Calculated properties

K₂Be₂AsSb in P6̄m2
functional: DFT (PBEsol)
minimum optical phonon frequency ω_min at the Γ point (imaginary modes negative): 52.94 cm⁻¹

Sc2Ge2Se5 in P-3m1
functional: DFT-LDA
atomic volume: 22 Å^3/atom

TiVC in R3m
functional: MACE-MPA-0 (machine-learned potential)
minimum optical phonon frequency ω_min at the Γ point (imaginary modes negative): 204.7 cm⁻¹

GeS, sheet, +1.2% biaxial strain in its plane
functional: PBE0@PBE
calculated minimum vertical band gap: 3.265 eV

InGaSb₂ in P3m1, sheared by +4.5% between the [112̄0] and [11̄00] axes
functional: DFT (PBEsol)
mean nearest-neighbor separation: 2.691 Å
minimum distance from In to its nearest neighbors: 2.771 Å
maximum distance from In to its first-shell neighbors: 2.823 Å

vanadium disulfide, ultrathin sheet
functional: DFT (PBE)
remark: doubtful
net magnetization: 0.2 Bohr magnetons per atom

Ge₂InSb₃Se₈ in C222
functional: SCAN
remark: doubtful: it includes the strain energy of another functional's geometry
heat of formation: -0.2 eV per atom

NiSi₃P₄ in I4̄2m, under an applied pressure of 4 GPa
functional: GW (G0W0@PBEsol)
calculated band gap Eg: 0.5 eV

CdScInO4 in R3m, +3% uniaxial strain along [0001]
functional: DFT (PBE)
harmonic average of the effective mass of holes over crystal directions: 2.238 m_e
strain-induced change in total energy: 6.774 meV/atom
uniaxial normal stress (compression negative): 5.155 GPa

Y2SiGeO7 in Cm, -3% uniaxial strain along [010], other dimensions held
functional: DFT (PBEsol)
remark: doubtful
harmonic average of the effective mass of holes over crystal directions: 2.597 m_e

GeSi₅N₈ in Pm
functional: DFT (PBEsol)
calculated minimum vertical band gap: 4.085 eV

InAl₂N₃ in Cmc2₁
functional: r2SCAN+rVV10
calculated band gap Eg: 1.9 eV